Computed values

[DFT (r2SCAN)] BaYF6 (P-1, No. 2): mean Ba Bader volume = 23.8 Å^3, mean Y Bader volume = 11.9 Å^3, mean F Bader volume = 14.1 Å^3
[DFT (r2SCAN)] PdZrF6 (Fm-3m): mean Pd Bader volume = 15.0 Å^3, mean Zr Bader volume = 9.9 Å^3, mean F Bader volume = 16.5 Å^3
[DFT (r2SCAN)] Sr2NiIrIn4 (Amm2, No. 38): mean Sr Bader volume = 19.7 Å^3, mean Ni Bader volume = 19.4 Å^3, mean Ir Bader volume = 27.7 Å^3, mean In Bader volume = 26.1 Å^3
[DFT (r2SCAN)] Ag3SF (C2/m, No. 12): mean Ag Bader volume = 18.0 Å^3, mean S Bader volume = 19.3 Å^3, mean F Bader volume = 12.9 Å^3
[DFT (r2SCAN)] LaYIn4 (F-43m, No. 216): mean La Bader volume = 25.9 Å^3, mean Y Bader volume = 20.2 Å^3, mean In Bader volume = 27.8 Å^3
[r2SCAN+rVV10] YCu2Te3 (C2/m, No. 12): mean Y Bader volume = 15.8 Å^3, mean Cu Bader volume = 15.5 Å^3, mean Te Bader volume = 38.0 Å^3
[DFT (r2SCAN)] Ca2Ag3Al (Fmmm, No. 69): mean Ca Bader volume = 14.6 Å^3, mean Ag Bader volume = 29.9 Å^3, mean Al Bader volume = 20.4 Å^3
[DFT (r2SCAN)] SrCa3Pt (Cmmm): mean Sr Bader volume = 33.2 Å^3, mean Ca Bader volume = 28.0 Å^3, mean Pt Bader volume = 53.3 Å^3
[DFT (r2SCAN)] Rh4Sn3P (Pm, No. 6): mean Rh Bader volume = 17.7 Å^3, mean Sn Bader volume = 17.8 Å^3, mean P Bader volume = 15.2 Å^3
[DFT (r2SCAN)] SrPdZn3 (Cmcm, No. 63): mean Sr Bader volume = 19.0 Å^3, mean Pd Bader volume = 25.2 Å^3, mean Zn Bader volume = 18.6 Å^3
[DFT (r2SCAN)] CaAl (Cmcm): mean Ca Bader volume = 16.5 Å^3, mean Al Bader volume = 38.4 Å^3
[r2SCAN+U] K2Mn(SeO4)2·2H2O (P-1): mean K Bader volume = 19.7 Å^3, mean Mn Bader volume = 10.0 Å^3, mean H Bader volume = 1.8 Å^3, mean Se Bader volume = 8.4 Å^3, mean O Bader volume = 17.1 Å^3